## amorphous InGaZnO4, O atom (neighbours Zn at 1.90 Å (which has 3 O), Zn at 2.00 Å (4 O), In at 2.17 Å (5 O); 2.03 Å from the defect) at an O vacancy (charge +2; the missing O was bonded to 1 In and 3 Zn; nearest metals Zn at 2.2 Å, In at 2.2 Å, Zn at 2.4 Å, Zn at 2.5 Å and Zn at 3.3 Å)
r2SCAN with a full core hole results
remark: such values missed their lab check; a learned potential made the glass
change in oxygen K-edge X-ray absorption onset energy from that of the same atom without the defect: 0.03 eV
O K-edge XAS centroid shift vs. the same atom in the defect-free structure: -0.75 eV